DFT results

Compound, Symmetry, System, Functional, Remark, Highest zone-center phonon frequency [cm-1]
Mg2ZnO3, P-3m1, +3% biaxial strain in the (0001) plane, PBEsol, without LO-TO splitting, 582
α-lithium aluminum oxide, -, "(11-20) biaxial strain, ε = +0.5%", LDA, without LO-TO splitting, 724
ThRh2, "P63/mmc, hexagonal", at a pressure of 6 GPa, PBEsol, without LO-TO splitting, 168
ordered Sn0.5Ge0.5S, "P4/mmm, tetragonal", -, PET-MAD-S 1.6 (machine-learned potential), without LO-TO splitting, 118